rev-vdW-DF2 run on HfZr3Se12 (Cm, monoclinic) (remark: doubtful: it includes the strain energy of another functional's geometry) finished: ΔE_mix vs. P21/m HfSe3 and P21/m ZrSe3 = -0.026 meV/atom
HSE06+D3 run on Hf3ZrSe12 (Cm, monoclinic) finished: ΔE_mix vs. P21/m HfSe3 and P21/m ZrSe3 = 0.447 meV/atom